Simulation summary

compound & case & method & remark & core-level O 1s binding energy (from the vacuum level of the adsorbate-free surface, calibrated to one measured line) [eV] & core-level O 1s binding-energy shift (relative to the substrate's own line) [eV] \\
\hline
hydroxylated monoclinic HfO2(001), with 7.6 bridging OH per nm² & surface O atom (bonded to 2 Hf; accepting an H bond from N; 0.8 Å below the adsorbate-free surface's top heavy atom) beside reacted Sn(NMe2)4 (turned into C8H25N4Sn (with H from the slab, on Hf and O)), coverage 0.95 per nm² & HSE06 ΔSCF on r²SCAN+rVV10 geometries & its lab check passed, but had no case like this; other products may be lower & 534.45 & -0.86 \\